B2Al4As5P [P3m1] by SevenNet-l3i5 (machine-learned potential) → Hill shear modulus 31.60 GPa, E_Hill 83.18 GPa, C11 112.0 GPa, C12 56.04 GPa, C13 45.32 GPa, C33 168.5 GPa
GaNiO3 [P6_3/mmc] by SCAN+rVV10 → density of states N(E) averaged over approximately EF ± 0.2 eV 0.253 states/eV per atom, spin polarization ratio near the Fermi energy 100 %, maximum spin magnetic moment on a single atom 1.103 Bohr magnetons
Fe2SrO6 [P6_3/mcm] by PBEsol+U (remark: not the ground state) → maximum spin magnetic moment on a single atom 2.777 Bohr magnetons
Cr2Ti3Hf2N7 [R3m] by PET-OMat-S (machine-learned potential) → mean atomic volume 9.9 Å³ per atom